Simulation summary

rev-vdW-DF2 predicts that *ZrF₄ + *H → *ZrF₃ + *HF on ZrAl₃(110) (D0₂₃, Al-terminated) (remark: this method missed its lab check; a lower minimum lies just before the saddle) has an activation barrier from the separately adsorbed reactants of 3.11 eV.

RPBE predicts that a lone Ta adatom on 3% biaxially compressed Ti(0001) (remark: not checked against measurements; the clean slab's structure differs between functionals) has a hopping diffusion barrier in the easiest direction of 0.055 eV.

RPBE ΔSCF on r2SCAN+rVV10 geometries gives a Si atom (bonded to 2 H and 2 I, and to 4 W of the surface) of intact adsorbed SiH2I2 on clean W(110) (0.88 nm⁻² coverage) (remark: not checked against measurements; at best metastable, as a reacted form is lower) a core-level Si 2p3/2 binding-energy shift (relative to Si bonded to 2 H and 2 I in gaseous SiH2I2, after adding the adsorbate-free surface's work function) of -2.86 eV.

PBEsol on HSE06 geometries gives Sc on the Si site in 3C-silicon carbide (3C polytype, charge 0, spin 1/2, about C3v symmetry, nucleus: Si with 4 C at 1.88 to 1.89 Å, 3.57 Å from the atom with the most spin, mean of 3 alike) a net spin on the atom (in its Voronoi cell) of 0.001 electrons.

r2SCAN ΔSCF on r2SCAN+rVV10 geometries gives a C atom (bonded to 2 O and C, and to O of the surface) of intact adsorbed acetic acid on bare alpha-Al₂O₃ (1-102) (0.82 nm⁻² coverage) (remark: not checked against measurements; at best metastable, as a reacted form is lower) a core-level C 1s binding-energy shift (relative to C bonded to 2 O and C in gaseous AcOH) of -0.35 eV, an initial-state part of the C 1s shift (relative to C bonded to 2 O and C in gaseous AcOH) of 1.49 eV and a final-state (screening) part of the C 1s shift (relative to C bonded to 2 O and C in gaseous AcOH) of -1.84 eV.

r2SCAN on HSE06 geometries gives Si on the Ga site complexed with a vacant Ga site in gallium arsenide (GaAs) (charge 0, spin 1, about C1 symmetry, nucleus: As with 1 Si at 2.36 Å and 2 Ga at 2.46 to 2.48 Å, 3.9 Å from the atom with the most spin) (remark: the ground state is unsure) a net spin on the atom (in its Voronoi cell) of 0.061 electrons.

r2SCAN predicts that an In atom (bonded to 5 O; 3.67 Å from the defect) at an O vacancy holding one H (charge +1; as H on metal; the missing O was bonded to 1 In and 2 Ga; nearest metals Ga at 1.9 Å, Ga at 2.2 Å, In at 2.8 Å, In at 3.4 Å and In at 3.5 Å) in amorphous oxide with a metal composition of In:Ga:Zn = 3:1:1 (remark: such values missed their lab check, which had only other elements; a learned potential made the glass) has a quadrupole coupling C_Q of ¹¹⁵In of 67 MHz and a field-gradient asymmetry η of 0.62.

PBEsol ΔSCF on r2SCAN+rVV10 geometries gives a Si atom (in a molecule with no bond to the surface; bonded to 2 O and 2 C) of intact adsorbed SiMe2(OMe)2 on OH-terminated α-cristobalite SiO₂(101) bearing 4.9 single Si–OH groups per square nanometer (0.61 nm⁻² coverage) (remark: not checked against measurements) a core-level Si 2p3/2 binding-energy shift (relative to Si bonded to 2 O and 2 C in gaseous SiMe2(OMe)2) of 0.53 eV.

HSE06+D3(BJ) gives an S vacancy with added H near the interface of amorphous HfO₂ on monolayer MoS₂ (distance to interface 1 = 1.5 Å, in 1L-MoS₂) (remark: one site in one model; the passivant doesn't stay bonded at the defect; its depth differs with its charge) a net spin moment (charge state +1) of 0.00 μB, a length of the H atom's shortest bond, to O (charge state +1) of 0.966 Å and an intrinsic atomic orbital (IAO) charge of the H atom (charge state +1) of 0.35 e.

B3LYP-D4/C-PCM predicts that the third transition state in the aqueous oxidation of the Si-H bond of SiF3-H by ClO⁻ (3 further explicit waters, etchant at 1 mol/L, multistep oxidation; at this point: H-O forms, Si-H breaks and O-Cl breaks) has a Si-H distance (bond to the leaving group) of 1.578 Å and a magnitude of the imaginary frequency of 581 cm-1.

r2SCAN+rVV10 predicts that Si(OEt)4 adsorbed on amorphous HfO2 with 6.7 F per nm² (not dissociated, surface concentration 0.84E14 cm-2) (remark: one small patch, and a learned potential made the glass; the surface is metastable, as it has a lower form) has a net Bader charge on the adsorbate of 0.11 e and a vacuum level shift on adsorption of -1.41 eV.

DD-PBE0 on HSE06 geometries gives Ni on the Ge site in rutile germanium dioxide (charge -1, spin 1/2, about D2h symmetry) a net spin on all the Ge atoms of 0.01 electrons, a net spin on all the Ni atoms of 0.90 electrons and a net spin on all the O atoms of 0.09 electrons.

ωB97M-V//r2SCAN+rVV10 predicts that the reaction Zn(TMEDA)* + 2 F* → ZnF2(TMEDA)(g) (TMEDA = tetramethylethylenediamine) at the added Zn atom (originally bonded to 5 F) on ZnF₂(110) slab with one more ZnF₂ unit (surface unit cell of 1.65 nm²) (remark: not checked against measurements) has a desorption energy of the etch product of 3.07 eV.

r2SCAN predicts that N_O accompanied by added F near the interface of an a-SiO₂ layer on a-InGaZnO₄ (model #2) (at a depth of 3.5 Å in amorphous InGaZnO₄ from interface 1) (remark: one site in one model; a metastable level in HSE06; the glass itself may hold the carrier; its depth differs with its charge; the same calculation in HSE06 missed its lab check) has a transition level above valence band of amorphous InGaZnO4 (-1/-2) of 0.56 eV.

ωB97X-D3(BJ) predicts that gaseous BMe3(PMe3)⁺ (doublet, cation of: trimethyl(trimethylphosphine)boron) has a shortest B-C distance (center to ligand) of 1.577 Å, a longest B-C distance (center to ligand) of 2.098 Å, a B-P distance of 1.961 Å, a smallest C-B-C angle of 100 degrees, a largest C-B-C angle of 122 degrees and a smallest C-B-P angle of 100 degrees.

RPBE//r2SCAN+rVV10 gives the ligand transfer F* + HI → I* + HF, which hands I to a top Al atom (originally bonded to 6 F) on six-coordinate site of α-AlF₃(01-12) (surface unit cell of 1.92 nm²) (remark: not checked against measurements) an adsorption energy before reaction (negative if bound) of -0.12 eV, a reaction energy (from the separated reactants to the separated products) of 0.65 eV, a reaction energy (from the separated reactants to the adsorbed products, before desorption) of -0.19 eV and a desorption energy of the gaseous product of 0.84 eV.